Calculated properties

When Ba on Hf's site next to interstitial F in monoclinic HfO2 (P21/c) (charge 0, spin 1/2, about C1 symmetry, nucleus: O with 3 Hf at 2.05 to 2.16 Å and 1 O at 2.33 Å, 2.33 Å from the atom with the most spin) is calculated with r2SCAN on HSE06 geometries (remark: a lower, rearranged state exists; in a test radical the isotropic part was over 25% off the all-electron value), the isotropic ¹⁷O hyperfine coupling a is -40.4 MHz and the axial ¹⁷O hyperfine coupling b (A∥ = a + 2b) is -32.9 MHz. We ran DD-PBE0 on HSE06 geometries on a Hf-on-Y substitution adjacent to an O vacancy in cubic Y2O3 (Ia-3, no. 206) (charge 0, spin 1/2, on the Y site with 6 O at a mean 2.28 Å, about C1 symmetry, nucleus: O with 4 Y at 2.23 to 2.31 Å, 2.31 Å from the atom with the most spin) and found that its isotropic ¹⁷O hyperfine coupling a is -12.5 MHz, its axial ¹⁷O hyperfine coupling b (A∥ = a + 2b) is -3.22 MHz, its quadrupole coupling eQVzz/h of ¹⁷O is -1.10 MHz and its net spin on the atom (in its Voronoi cell) is 0.062 electrons. When a Hf-on-Si substitution adjacent to Li at an interstitial site in alpha-quartz SiO2 (P3221, no. 154) (charge 0, spin 1/2, about C2 symmetry, nucleus: O with 1 Si at 1.60 Å and 1 Hf at 1.94 Å, 1.94 Å from the atom with the most spin, mean of 2 alike) is calculated with DD-PBE0 on HSE06 geometries (remark: this charge is never the stable one), the isotropic ¹⁷O hyperfine coupling a is -2.63 MHz, the axial ¹⁷O hyperfine coupling b (A∥ = a + 2b) is -1.08 MHz, the quadrupole coupling eQVzz/h of ¹⁷O is -2.75 MHz and the net spin on the atom (in its Voronoi cell) is 0.040 electrons. We ran r2SCAN on HSE06 geometries on an Al-on-Zr substitution adjacent to a N-on-O substitution in monoclinic ZrO2 (charge -1, spin 1/2, on the O site with 3 Zr at a mean 2.09 Å, about C1 symmetry, nucleus: O with 1 Al at 1.86 Å and 2 Zr at 2.02 to 2.14 Å, 2.76 Å from the atom with the most spin) (remark: this charge is never the stable one; in a test radical the isotropic part was over 25% off the all-electron value) and found that its isotropic ¹⁷O hyperfine coupling a is -6.59 MHz and its axial ¹⁷O hyperfine coupling b (A∥ = a + 2b) is -3.03 MHz. We ran HSE on a vanadium-on-Ga substitution in β-Ga2O3 (C2/m, no. 12) (charge 0, spin 1, on the Ga site with 6 O at a mean 2.00 Å, about Cs symmetry, nucleus: O with 2 Ga at 1.83 to 1.94 Å and 1 V at 1.98 Å, 1.98 Å from the atom with the most spin, mean of 2 alike) and found that its isotropic ¹⁷O hyperfine coupling a is 2.49 MHz, its axial ¹⁷O hyperfine coupling b (A∥ = a + 2b) is 1.08 MHz, its quadrupole coupling eQVzz/h of ¹⁷O is 4.23 MHz, its field-gradient asymmetry η is 0.79, its net spin on the atom (in its Voronoi cell) is 0.024 electrons and its net s spin on the atom (in its PAW sphere) is -0.001 electrons. When C on Al's site next to Ge on Al's site in α-Al2O3 (R-3c) (charge -1, spin 1/2, about C3 symmetry, nucleus: O with 4 Al at 1.89 to 2.00 Å, 2.67 Å from the atom with the most spin, mean of 3 alike) is calculated with DD-PBE0 on HSE06 geometries (remark: this charge is never the stable one), the isotropic ¹⁷O hyperfine coupling a is -37.3 MHz, the axial ¹⁷O hyperfine coupling b (A∥ = a + 2b) is -6.49 MHz, the quadrupole coupling eQVzz/h of ¹⁷O is 2.13 MHz and the net spin on the atom (in its Voronoi cell) is 0.051 electrons. When a La-on-Zr substitution adjacent to a Ta-on-Hf substitution in ordered Hf0.5Zr0.5O2 (Pc, no. 7) (polar orthorhombic phase, Hf and Zr in alternate (001) planes, charge +1, spin 1/2, about C1 symmetry, nucleus: O with 2 Zr at 2.03 to 2.18 Å and 1 Hf at 2.13 Å, 4.56 Å from the atom with the most spin) is calculated with PBEsol on HSE06 geometries (remark: a lower, rearranged state exists), the isotropic ¹⁷O hyperfine coupling a is -1.84 MHz, the axial ¹⁷O hyperfine coupling b (A∥ = a + 2b) is -5.35 MHz, the quadrupole coupling eQVzz/h of ¹⁷O is 0.98 MHz and the net spin on the atom (in its Voronoi cell) is 0.034 electrons. We ran PBEsol on HSE06 geometries on a P-on-Si substitution adjacent to a P-on-Si substitution in hafnon (HfSiO4) (charge +1, spin 1/2, about C1 symmetry, nucleus: O with 1 P at 1.60 Å and 2 Hf at 2.23 to 2.29 Å, 1.6 Å from the atom with the most spin) (remark: this charge is never the stable one) and found that its isotropic ¹⁷O hyperfine coupling a is -21.8 MHz, its axial ¹⁷O hyperfine coupling b (A∥ = a + 2b) is -4.48 MHz, its quadrupole coupling eQVzz/h of ¹⁷O is -5.48 MHz and its net spin on the atom (in its Voronoi cell) is 0.030 electrons. We ran HSE on an Al-on-Mg substitution adjacent to a N-on-O substitution in rock salt MgO (charge +1, spin 1/2, about C2v symmetry, nucleus: O with 6 Mg at 2.09 to 2.11 Å, 3.06 Å from the atom with the most spin, mean of 4 alike) and found that its isotropic ¹⁷O hyperfine coupling a is -0.32 MHz, its axial ¹⁷O hyperfine coupling b (A∥ = a + 2b) is -1.27 MHz, its quadrupole coupling eQVzz/h of ¹⁷O is 0.13 MHz, its field-gradient asymmetry η is 0.25, its net spin on the atom (in its Voronoi cell) is 0.005 electrons and its net p spin on the atom (in its PAW sphere) is 0.005 electrons. We ran PBEsol on HSE06 geometries on a Si-on-La substitution adjacent to H at an interstitial site in hexagonal La2O3 (charge +1, spin 1/2, about C1 symmetry, nucleus: O with 4 La at 2.32 to 2.43 Å, 4.6 Å from the atom with the most spin) (remark: this charge is never the stable one; probably depends on the cell's size) and found that its isotropic ¹⁷O hyperfine coupling a is -0.26 MHz, its axial ¹⁷O hyperfine coupling b (A∥ = a + 2b) is -3.24 MHz, its quadrupole coupling eQVzz/h of ¹⁷O is 0.84 MHz and its net spin on the atom (in its Voronoi cell) is 0.068 electrons.